[WC] alpha-PtO2 (P-3m1) (remark: doubtful: it includes the strain energy of another functional's geometry): formation energy = -0.5 eV per atom [expt.: PtO2 (phase not stated): formation enthalpy -133.98 kJ/mol (298 K)]